Computed values

Formula	Symmetry	Case	Functional	Si-N bond length (most elongated bond of this type) under a shear strain of 0% [Å]	Si-N bond length (most elongated bond of this type) under a shear strain of 1.4% [Å]	Si-N bond length (most elongated bond of this type) under a shear strain of 3.5% [Å]	Si-N bond length (most elongated bond of this type) under a shear strain of 7% [Å]	Si-N bond length (most elongated bond of this type) under a shear strain of 10.5% [Å]	Si-N bond length (most elongated bond of this type) under a shear strain of 14% [Å]
Si₂N₂O	Cmc2₁	sinoite, c < b < a, (001) plane sheared along [110], other stress components allowed to relax	r2SCAN	1.720	1.721	1.724	1.729	1.734	1.741